DFT results

formula	space group	theory	remark	ω_max(Γ) [cm⁻¹]
CGe11Si2	R3m	PET-OMat-S (machine-learned potential)	without LO-TO splitting	595